Computed values

Q: What does hybrid DFT (HSE06) give for Al4Cu2CoPt [I4/mmm] (remark: doubtful: it includes the strain energy of another functional's geometry)?
A: The enthalpy of mixing ΔH_mix from the Im-3m end members PtCu3Al4 and PtCo3Al4 is 75.44 meV atom⁻¹.